Calculated properties

When WAlO4 (C2/m) (+3% shear strain between [100] and [010]) is calculated with PET-MAD-S 1.6+D3(BJ) (machine-learned potential) (remark: without LO-TO splitting), the highest zone-center phonon frequency is 899 cm-1.
When K2PtSe2 (Immm) (+0.75% shear strain between [100] and [010]) is calculated with DFT (r2SCAN), the lowest optical phonon at the zone centre (negative if imaginary) is 65.39 cm⁻¹, the mean electronic relative permittivity is 5.505 and the long-wavelength refractive index (mean over directions) is 2.346.
We ran MS-B86bl on BaMn2Sb2 (I4/mmm) (+2% uniaxial strain along [100]) (remark: not the ground state) and found that its net magnetic moment is 1.6 μB/atom.
When Ru5Ni (P-6m2) (at 20 GPa) is calculated with HSEsol, the computed band gap is 0.0 eV.
We ran DFT (PBEsol) on CsRbK2Au2Sb2 (Pm) and found that its transverse speed of sound in a polycrystal is 1.105 km/s and its elastic Debye temperature is 111.9 K.
We ran DFT (LDA) on CaO2 (Cmcm) and found that its computed band gap is 2.3 eV.
We ran MACE-MPA-0+D3(BJ) (machine-learned potential) on Sr3CaS2O2 (Cmmm) and found that its shear modulus (Hill average) is 43.56 GPa, its Young's modulus (Hill average) is 107.0 GPa, its highest zone-centre vibration of the computed cell is 319.2 cm⁻¹, its Poisson's ratio (Hill average) is 0.228, its longitudinal speed of sound in a polycrystal is 5.670 km/s and its transverse speed of sound in a polycrystal is 3.365 km/s.
We ran DFT (r2SCAN) on TiTe2 (titanium(IV) telluride) (Fdd2) and found that its density of states within about 0.4 eV of the Fermi level is 0.407 states/eV per atom.
When NiZnSi (P42/mmc) is calculated with TM, the volume is 14 Å³/atom.
When La2GaAl (R3m) is calculated with HSE06+D3(BJ), the formation energy is -0.4 eV/atom.
When HfTaB4 (Immm) is calculated with DFT (PBEsol), the volume is 9 Å³/atom.
We ran HISS on Ni4Sn5Ge3 (P-43m) and found that its computed band gap is 0.0 eV.
We ran DFT (r2SCAN) on Cd3HgZn3Se7 (R3m) and found that its hole mass (harmonic mean over directions) is 0.256 m_e.
We ran HISS on NbCu (P4/mmm) (remark: without LO-TO splitting) and found that its highest zone-center phonon frequency is 231 cm-1.
We ran DD-PBE0 on PbTi4O9 (C2) (on the lattice of PbGe4O9) and found that its computed band gap is 4.6 eV.
When MgCdS2 (R3m) (at 6 GPa) is calculated with DFT (PBEsol), the volume is 22 Å³/atom.
When B1 strontium monotelluride is calculated with PET-OMat-S+D3(BJ) (machine-learned potential), the mean lattice thermal conductivity at 300 K is 10.09 W/(m K) and the mean lattice thermal conductivity at 300 K with a single isotope of each element is 10.41 W/(m K).
When PbSi2CGe2 (P3m1) (+2% biaxial strain in the (11-20) plane) is calculated with PET-OMat-S (machine-learned potential), the lowest optical phonon at the zone centre (negative if imaginary) is 56.87 cm⁻¹.
When cubic double perovskite strontium aluminum tantalate (-1.2% uniaxial strain along [001]) is calculated with DFT (r2SCAN), the energy relative to the unstrained cell is 1.447 meV/atom and the uniaxial stress, positive in tension is -3.335 GPa.
When InSbSe3 (Cmc21) is calculated with rVV10 (remark: doubtful: the gap is so narrow that the bands may be inverted), the mean electron effective mass is 0.22 m_e.
When Ca4PBiBrCl (P2/m) is calculated with DFT (PBEsol), the volume is 28 Å³/atom.
We ran rVV10 on TiMoTe4 (Pmmn) and found that its lowest optical phonon at the zone centre (negative if imaginary) is 19.89 cm⁻¹.
We ran SevenNet-0 (machine-learned potential) on BaAgSi3 (I4mm) and found that its shear modulus (Hill average) is 12.98 GPa, its Young's modulus (Hill average) is 36.53 GPa, its elastic constant C11 is 77.60 GPa, its elastic constant C12 is 54.05 GPa, its elastic constant C13 is 59.15 GPa and its elastic constant C33 is 95.06 GPa.
We ran hybrid DFT (HSE06) on L12 Mn3Ge (Pm-3m) (-2.4% uniaxial strain along [001]) (remark: doubtful) and found that its lowest optical phonon at the zone centre (negative if imaginary) is 147.2 cm⁻¹.